Calculated properties

Q: What does DFT-HSE06 give for the (100) tetragonal Hf4NbC5 surface (I4/m, #87) (14.5 Å slab) (remark: doubtful: it includes the strain energy of another functional's geometry)?
A: The specific surface energy is 2.59 J/m2.

Q: What does DFT-r2SCAN give for the (11-20) trigonal Pt2Al3 surface (P-3m1, #164) (8.4 Å slab)?
A: The specific surface energy is 1.57 J/m2.

Q: What does r2SCAN+D4 give for the (010) orthorhombic BaAg5Ga2 surface (Immm, #71) (3.8 Å slab)?
A: The specific surface energy is 0.94 J/m2.

Q: What does SevenNet-0 (machine-learned potential) give for the (100) tetragonal Lu2Ni2In surface (P4/mbm, #127) (3.6 Å slab)?
A: The specific surface energy is 1.20 J/m2.